crystal, symmetry, method, result
BaGaBi₂, P4/mmm, r2SCAN+rVV10, nearest neighbours (Ba–Ga) 3.48 Å; nearest neighbours (Bi–Bi) 3.48 Å
Mg₂Ir₃Ga₂, R-3m, DFT-r2SCAN, nearest neighbours (Ir–Ga) 2.51 Å; nearest neighbours (Mg–Ir) 2.68 Å
Li₂GaVO₄, P-1, r2SCAN+U, nearest neighbours (Ga–O) 1.98 Å; nearest neighbours (V–O) 2.00 Å; nearest neighbours (Li–O) 2.10 Å
La₄AuGe, Pnma, DFT-r2SCAN, nearest neighbours (La–Au) 3.04 Å; nearest neighbours (La–Ge) 3.10 Å
Ni2Fe3V(PO4)6, R3, r2SCAN+U, nearest neighbours (P–O) 1.50 Å; nearest neighbours (V–O) 1.79 Å; nearest neighbours (Fe–O) 1.91 Å; nearest neighbours (Ni–O) 2.10 Å
Ag₂MgAlTe₄, I-4, r2SCAN+rVV10, nearest neighbours (Al–Te) 2.62 Å; nearest neighbours (Ag–Te) 2.75 Å; nearest neighbours (Mg–Te) 2.78 Å
C₁₅H₁₂N₄O₂, P-1, r2SCAN+rVV10, nearest neighbours (H–O) 0.97 Å; nearest neighbours (H–N) 1.02 Å; nearest neighbours (C–H) 1.08 Å; nearest neighbours (C–N) 1.16 Å; nearest neighbours (C–O) 1.23 Å; nearest neighbours (C–C) 1.39 Å
Zr₂Ni₂Cu, Immm, DFT-r2SCAN, nearest neighbours (Ni–Ni) 2.37 Å; nearest neighbours (Ni–Cu) 2.43 Å; nearest neighbours (Zr–Ni) 2.62 Å